DFT results

Q: What does PET-OMAD-S+D3(BJ) (machine-learned potential) give for Cd3HgZnTe5 in Cm (remark: without LO-TO splitting)?
A: The highest-frequency Γ mode without LO–TO splitting is 189 cm⁻¹.